Calculated properties

Q: What does DFT (PBE) give for Li7Pt2Ga (Imma)?
A: The computed E_gap is 0.0 eV.